First-principles data

Formula & System & Functional & Remark & Average Ti polar off-centering along a [Å] & b component of the average Ti polar displacement [Å] & Average c-axis polar displacement of titanium atoms [Å] \\
\hline
perovskite CaTiO3 with 2 Bi for Ca and 1 Ca vacancy in 8 formula units & lowest arrangement found, stress-free, space group Pm, pseudocubic axes a ≤ b ≤ c & r2SCAN+rVV10 & not checked against measurements; the perovskite cell's tilts and polarity may come from its cation order; includes local shifts around the defects & 0.000 & 0.021 & 0.091 \\
(In + F)-doped rutile TiO₂ (16-f.u. cell, 1 Ti replaced with In, 1 O replaced with F) & lowest arrangement found, stress-free, space group Cm, the ideal rutile cell's axes a ≤ b & PBEsol & not checked against measurements; functionals disagree on how polar it is; undoped rutile TiO2 comes out much too soft; includes local shifts around the defects & 0.033 & 0.033 & 0.031 \\
SrTiO₃-based perovskite alloy with 1 Bi on the Sr sublattice and 1 Sc on the Ti sublattice per 8 formula units & one quasi-random cell, stress-free, space group R3, pseudocubic axes a ≤ b ≤ c & r2SCAN+rVV10 & not checked against measurements; omits the quantum motion that keeps real SrTiO3 non-polar; includes local shifts around the defects & 0.082 & 0.082 & 0.082 \\
perovskite BaTiO3 & (001) film clamped to the lattice of LaNiO3, space group P4mm, pseudocubic axes a ≤ b & LDA & not checked against measurements & 0.000 & 0.000 & 0.318 \\